First-principles data

r2SCAN+rVV10 predicts that an inhibitor layer of 3-hexyne (bound by hexyne → C6H9* + ½ H2) on bare ruthenium(0001) (inhibitor coverage 0.6 nm⁻² (molecules), 1.57 nm² cell) has a mean interatomic distance of the C-Ru bonds to the surface of 2.18 Å, a mean Bader charge summed over the atoms of a molecule's largest adsorbed fragment of -0.67 e and a change in the cell's dipole moment from the uninhibited surface (positive if its positive end points outward) of 0.49 e Å.